First-principles data

Calculations on Ge₃Se₅O (space group P1, no. 1) with DFT-HSE06 yield a volume of 25.6 Å³ per atom. With DFT-PBEsol, we obtain for FeCo3Ga2 (space group P4/mmm) a volume of 11.3 Å³ per atom. With DFT-r2SCAN, we obtain for Zr₃PtCu₂Al₃ (space group P-62m, no. 189) a volume of 16.9 Å³ per atom. Calculations on AuCu4 (space group I4/mmm) with DFT-PBEsol yield a volume of 12.6 Å³ per atom.